- (001) face of silicon (2×1 structure, rest of the surface covered with H), band of the antisymmetric deformation of CH3 bonded to Si (2 modes per cell) at the reacting site after the step SiH3CH3(g) → SiH3* + CH3* (at the two atoms of one dimer (bare Si and bare Si)), 2.4 nm² cell: rev-vdW-DF2 (remark: not checked against measurements; the product may have lower forms) IR intensity per cell from the dynamic dipole normal to the surface 0.5 km/mol
- α-cristobalite SiO2(101) with 4.9 single silanols per nm², band of the antisymmetric C-H stretch of CH3 bonded to N (the lower in wavenumber of 2 such; 6 modes per cell) at the reacting site after the step Hf-O-H* + Hf(NMe2)4 → Hf-O-Hf(NMe2)3* + HNMe2 (earlier: HfCl4 binds at O-H and loses Cl as HCl, then H2O replaces the grafted group's Cl with OH, releasing HCl (three times)), 1.6 nm² cell: r²SCAN+rVV10 (remark: not checked against measurements; the product may have lower forms) IR intensity per cell from the dynamic dipole normal to the surface 69 km/mol
- hydroxyl-terminated α-Al2O3(0001) (15.3 μ-OH/nm²), band of the Al-O stretch of OH bonded to two Al and Hf (mixed with the motion of the slab's own bonds; antisymmetric Al-O stretch of OH bonded to two Al; the lower in wavenumber of 2 such; one mode per cell) at the reacting site before the step O-H* + (O)2HfCl2* → (O)3HfCl* + HCl (earlier: HfCl4 binds at O-H and loses Cl as HCl, then the grafted group loses Cl as HCl to another O-H), 1.4 nm² cell: PBEsol (remark: not checked against measurements; less sure, as it couples to atoms that were held) IR intensity per cell from the dynamic dipole normal to the surface 0.0 km/mol
- pristine Ru(0001), band of the bend of CH bonded to two C and two Ru (mixed with the bend of CH bonded to two C and Ru; the higher in wavenumber of 2 such; one mode per cell) at the reacting site after the step RuCp2 → Ru(C5H5)* + C5H5*, 1.0 nm² cell: r²SCAN+rVV10 (remark: not checked against measurements; the product may have lower forms) IR intensity per cell from the dynamic dipole normal to the surface 0.1 km/mol
- (0001) surface of β-Si3N4 bearing 6.0 NH2 and 6.0 NH per square nanometer, band of the N-H stretch of weakly hydrogen-bonded NH bonded to two Si (2 modes per cell) at the reacting site before the step N-H* + SiHCl3 → N-SiHCl2* + HCl, 1.5 nm² cell: r²SCAN+rVV10 (remark: not checked against measurements) IR intensity per cell from the dynamic dipole normal to the surface 22 km/mol
- aminated monoclinic HfO2(001), with 3.8 bridging NH2 and 3.8 bridging OH per nm², band of the Hf-N stretch of NH bonded to three Hf (mixed with the bend of NH bonded to three Hf; the higher in wavenumber of 2 such; one mode per cell) at the reacting site after the step N-H* + HfCl4 → N-HfCl3* + HCl, 1.1 nm² cell: r²SCAN+rVV10 (remark: not checked against measurements; the product may have lower forms) IR intensity per cell from the dynamic dipole normal to the surface 8.6 km/mol
- amorphous InGaZnO4 with 6.9 OH per nm², band of the antisymmetric C-H stretch of CH3 bonded to C (mixed with the antisymmetric C-H stretch of CH2 bonded to C and Zn; 3 modes per cell) at the reacting site before the step O-H* + O-ZnEt* → (O)2Zn* + C2H6 (earlier: ZnEt2 binds at O-H and loses Et as C2H6), 1.2 nm² cell: PBEsol (remark: not checked against measurements; one small patch, and a learned potential made the glass) IR intensity per cell from the dynamic dipole normal to the surface 20 km/mol
- pristine Mo(110), band of the skeletal bend at C bonded to three C and Ru (the 2nd highest in wavenumber of 3 such; 2 modes per cell) at the reacting site after the step Ru(dmbd)(CO)3 → Ru(dmbd)(CO)2* + CO* (dmbd = 2,3-dimethylbutadiene), 1.1 nm² cell: rev-vdW-DF2 (remark: not checked against measurements; the product may have lower forms) IR intensity per cell from the dynamic dipole normal to the surface 0.6 km/mol